MgO (No. 225), native O interstitial, charge +1, spin 1/2, about C2h symmetry, nucleus: Mg with 6 O at 1.94 to 2.17 Å, 1.95 Å from the atom with the most spin, mean of 4 alike
functional: HSE06
e²qQ/h for ²⁵Mg: -8.04 MHz
quadrupolar asymmetry parameter η$_{Q}$: 0.14
Voronoi atomic spin population ρ: -0.002 electrons
integrated s spin density inside the atomic PAW sphere: -0.001 electrons
N$_{p}$↑ − N$_{p}$↓ in the atom's PAW sphere: -0.001 electrons